DFT results

Pb5V3O12Cl (P6_3/m, No. 176) by r2SCAN (remark: has imaginary modes) -> minimum phonon frequency (negative if imaginary) -31 1/cm, phonon cut-off frequency ν_max 882 1/cm, highest longitudinal-optic mode frequency at the Brillouin zone centre 882 1/cm
La2ZnMnO6 (C2/m) by r2SCAN+U (remark: has imaginary modes) -> minimum phonon frequency (negative if imaginary) -51 1/cm, phonon cut-off frequency ν_max 693 1/cm
LiTaSiO5 (C2/c) by r2SCAN (remark: has imaginary modes) -> minimum phonon frequency (negative if imaginary) -162 1/cm, phonon cut-off frequency ν_max 1098 1/cm, highest longitudinal-optic mode frequency at the Brillouin zone centre 1075 1/cm
elpasolite Rb2NaYF6 (Fm-3m, No. 225) by r2SCAN (remark: has imaginary modes) -> minimum phonon frequency (negative if imaginary) -42 1/cm, phonon cut-off frequency ν_max 500 1/cm
B (P42/nnm) by r2SCAN (remark: has imaginary modes) -> minimum phonon frequency (negative if imaginary) -151 1/cm, phonon cut-off frequency ν_max 1015 1/cm
KRuF6 (R-3m, No. 166) by r2SCAN (remark: has imaginary modes) -> minimum phonon frequency (negative if imaginary) -42 1/cm, phonon cut-off frequency ν_max 711 1/cm, highest longitudinal-optic mode frequency at the Brillouin zone centre 704 1/cm
Ti2O3 (P-1, No. 2) by r2SCAN+U (remark: has imaginary modes) -> minimum phonon frequency (negative if imaginary) -450 1/cm, phonon cut-off frequency ν_max 708 1/cm, highest longitudinal-optic mode frequency at the Brillouin zone centre 708 1/cm
Sr5Al3F19 (I4/m, No. 87) by r2SCAN (remark: has imaginary modes) -> minimum phonon frequency (negative if imaginary) -70 1/cm, phonon cut-off frequency ν_max 747 1/cm, highest longitudinal-optic mode frequency at the Brillouin zone centre 739 1/cm
RbBa2Bi3O9 (P-3m1) by r2SCAN (remark: has imaginary modes) -> minimum phonon frequency (negative if imaginary) -51 1/cm
Ca3La4O9 (R3, No. 146) by r2SCAN (remark: has imaginary modes) -> minimum phonon frequency (negative if imaginary) -83 1/cm, phonon cut-off frequency ν_max 603 1/cm
SrIn2As2O7 (R32, No. 155) by r2SCAN (remark: has imaginary modes) -> minimum phonon frequency (negative if imaginary) -62 1/cm, phonon cut-off frequency ν_max 891 1/cm, highest longitudinal-optic mode frequency at the Brillouin zone centre 891 1/cm
ordered In1.5Al0.5F3 (Fmmm, No. 69) by r2SCAN (remark: has imaginary modes) -> minimum phonon frequency (negative if imaginary) -84 1/cm, phonon cut-off frequency ν_max 606 1/cm, highest longitudinal-optic mode frequency at the Brillouin zone centre 606 1/cm